* tetragonal As4SiSnZn2 (space group I-42m, no. 121): PBEsol average volume per atom 23.0 Å³/atom
* orthorhombic Mg6SnZn (space group Amm2, no. 38): HISS average volume per atom 21.7 Å³/atom
* In3GaSe3S (space group Cm): rVV10 arithmetic mean of the Voigt and Reuss shear moduli 14.82 GPa, isotropic Young's modulus in the Voigt–Reuss–Hill (VRH) scheme 38.04 GPa, Poisson's ratio (Hill) 0.283
* triclinic AsGe2P2SbZn2 (space group P1, no. 1), (001) biaxial strain, ε = +1.6%: PBEsol average volume per atom 22.6 Å³/atom